DFT results

Task: estimate the HSE06 hybrid DFT result for BrNiO₃Sr₂ in P4/nmm, #129.
Answer: magnetic moment per atom 0.1 μB per atom

Task: estimate the r2SCAN meta-GGA result for BaCa₂Sn in Cmcm, #63 (-0.8% biaxial strain in the (001) plane).
Answer: atomic volume 40 Å³ per atom